[r²SCAN] Sc₄CPSe₂ (space group No. 10): bulk modulus = 106 GPa
[r2SCAN+U] Mn₃Fe₂TiP₆O₂₄ (space group No. 1): bulk modulus = 134 GPa
[r2SCAN+rVV10] C₁₈H₂₄CuN₂O₁₂ (space group No. 2): bulk modulus = 22 GPa
[r²SCAN] AlPt₇Ca₂As₃ (space group No. 119): bulk modulus = 146 GPa
[r²SCAN] Au₃AgCa₃ (space group No. 44): bulk modulus = 54 GPa
[r²SCAN] TiPo (space group No. 194): bulk modulus = 51 GPa
[r²SCAN] Sr4Al5 (space group P63/mmc): bulk modulus = 37 GPa
[r2SCAN+rVV10] Hf₃Te₄S₂ (space group No. 156): bulk modulus = 31 GPa
[r²SCAN] PtIrSi (space group No. 216): bulk modulus = 260 GPa
[r²SCAN] CaLaMgZn (space group P4mm): bulk modulus = 33 GPa
[r2SCAN+rVV10] C14H26Cu2N4O10 (space group P-1): bulk modulus = 23 GPa
[r2SCAN+rVV10] PtLa₄PS₂ (space group No. 10): bulk modulus = 79 GPa
[r²SCAN] Zr4Co7Ga6 (space group Im-3m): bulk modulus = 138 GPa
[r²SCAN] SnMnCo₂ (space group No. 123): bulk modulus = 151 GPa
[r²SCAN] Ta2V3P2 (space group C2/m): bulk modulus = 228 GPa
[r²SCAN] Sn₃InNi (space group No. 12): bulk modulus = 68 GPa
[r2SCAN+rVV10] Al₂MgTe₄ (space group No. 166): bulk modulus = 29 GPa
[r²SCAN] ZrGe₂O₆ (space group No. 162): bulk modulus = 236 GPa
[r²SCAN] ZnNi₁₀P₃ (space group No. 164): bulk modulus = 210 GPa
[r²SCAN] Ca5MgZn4 (space group P4/mmm): bulk modulus = 34 GPa
[r²SCAN] SnPtY (space group No. 189): bulk modulus = 119 GPa
[r²SCAN] Sc4InC2Bi (space group P-6m2): bulk modulus = 94 GPa
[r²SCAN] Y2MgHf (space group P4/mmm): bulk modulus = 50 GPa
[r²SCAN] MnYC₂ (space group No. 63): bulk modulus = 173 GPa
[r2SCAN+rVV10] K₂[B(OH)₃](C₂O₄) (space group No. 62): bulk modulus = 33 GPa
[r²SCAN] Ni₁₃Fe₃ (space group No. 187): bulk modulus = 211 GPa
[r2SCAN+U] CeLiP₄O₁₂ (space group No. 15): bulk modulus = 56 GPa
[r²SCAN] Zn₂Au₂Sr (space group No. 139): bulk modulus = 72 GPa
[r2SCAN+U] β-FeSO₄: bulk modulus = 76 GPa
[r2SCAN+rVV10] Sn₄MnTe₅ (space group No. 79): bulk modulus = 42 GPa
[r²SCAN] Ga₅In₄Zn (space group No. 5): bulk modulus = 50 GPa
[r²SCAN] Au₆AgPd₅ (space group No. 65): bulk modulus = 162 GPa